Simulation summary

Task: estimate the PET-MAD-S 1.6 (machine-learned potential) result for TaSi3C4 [No. 156] (uniaxial [11-20] strain of +3%, laterally clamped).
Answer: ΔE vs. the undeformed cell 12.68 meV/atom and stress along the uniaxial loading direction (positive for tension) 11.71 GPa

Q: What does LDA give for ZrVTa2Si2 [No. 38] (under 6 GPa pressure)?
A: The cell volume per atom is 15.2 Å³ per atom.

Task: estimate the r²SCAN result for InSn3 [No. 225] (ε_[111] = +0.8%, uniaxial).
Answer: a 7.582 Å, crystal density 7.177 g/cm^3, average nearest-neighbour interatomic distance 3.273 Å, minimum first-shell distance around Sn 3.271 Å, longest center-to-vertex distance in the Sn coordination polyhedron 3.319 Å and average lateral strain -0.418 %

Q: What does LDA give for YScNi2Ga10 [No. 47] (sheared by +4.5% between the [100] and [001] axes)?
A: The density of states within about 0.4 eV of the Fermi energy is 0.356 states/eV per atom, the ΔE vs. the undeformed cell is 4.543 meV/atom and the shear stress component is 2.261 GPa.